formula  system  method  remark  log₁₀ of the net reaction rate per surface site (s⁻¹) at 150 °C, side reactions ignored  log₁₀ of the net reaction rate per surface site (s⁻¹) at 250 °C, side reactions ignored  log₁₀ of the net reaction rate per surface site (s⁻¹) at 350 °C, side reactions ignored
bare Ru(0001)  reaction HfCl4 → HfCl4* (between the inhibitors) at a full inhibitor layer of (dimethylamino)dimethyl(octyl)silane (bound by SiMe2(nOct)(NMe2) → SiC12H28N* + ½ H2; 1.9 per nm²), less one molecule per cell,, 1.57 nm² cell, gas at 10 Pa  transition-state theory on optB88-vdW//r²SCAN+rVV10  not checked against measurements; from a constrained structure, not a true saddle; the inhibitors move aside, over an unknown barrier; the reference layer relaxed to a lower form; the top may be a constrained point on the way into the layer; with estimated vibrations  4.2  4.1  4.0